First-principles data

Formula; Space group; System; Theory; Work function φ [eV]
Ag5 Cd1 Mg4; No. 123; (112) surface plane; r²SCAN; 4.0
In1 Ir2 Tb2; No. 15; (001) surface plane; r²SCAN; 3.4
Ga2 Pd1 Zr1; No. 62; (211) surface plane; r²SCAN; 4.3
Ba3 In4 La1; No. 123; (110) surface plane; r²SCAN; 3.0
MnP-type PtGe; No. 62; (210) surface plane; r2SCAN+rVV10; 5.1
Os1 Ta2 Tc1; No. 225; (331) surface plane; r²SCAN; 4.3
Zr4PdGa; P4/mcc; (332) surface; r²SCAN; 3.9
Ga7 Ni3; No. 229; (111) surface plane, spin-restricted; r²SCAN; 4.3
TiSBr; Pmmn; (001) surface; r2SCAN+rVV10; 5.3
Mg1 Zr8; No. 63; (001) surface plane; PBEsol; 4.2
Hf1 O1 Zr2; No. 15; (30-1) surface plane; r²SCAN; 3.1
O1 Ru1 Zr3; No. 63; (010) surface plane; LDA; 3.9
As1 Dy2 S1; No. 59; (010) surface plane; r2SCAN+rVV10; 2.9
Cr5B6; Cmmm; (131) surface; r²SCAN; 5.0
O16 Sc1 Sn7; No. 71; (010) surface plane; r²SCAN; 8.0
Au3 Yb1; No. 59; (001) surface plane; r2SCAN+rVV10; 4.5
Fe3 Ga1 Si2; No. 164; (11-20) surface plane, spin-restricted; r²SCAN; 4.8
In2 N1 Ti2; No. 166; (0001) surface plane; r²SCAN; 4.0
CaCu6In6; Immm; (100) surface; r²SCAN; 4.0
YGe2; Cmcm; (111) surface; r²SCAN; 3.8
arsenopyrite FeAsS; -; (001) surface plane, spin-restricted; r2SCAN+rVV10; 5.0
Nb1 Os1 Si1; No. 62; (012) surface plane; r²SCAN; 4.4
Ni3 Si4; No. 62; (011) surface plane, spin-restricted; r²SCAN; 4.9
beta-Nb2C; No. 162; (11-21) surface plane; r²SCAN; 4.3